SnSTe (P6$_{3}$mc) by PBEsol+D3(BJ) -> density of states within about 0.2 eV of the Fermi level 0.301 states/eV per atom